* Fe6Co in #166: r2SCAN meta-GGA magnetic moment 2.5 Bohr magnetons per atom
* ErPdIn in #189: r2SCAN meta-GGA (remark: 4f moments left out) magnetic moment 0.0 Bohr magnetons per atom
* ZnInGaS4 in I-4: r2SCAN meta-GGA formation energy -0.9 eV per atom
* ZrCuSiAs-type LaZnAsO: phonons at Γ and the response to a field (r²SCAN) εs (AMSET input) 24.1, effective polar phonon energy 34 meV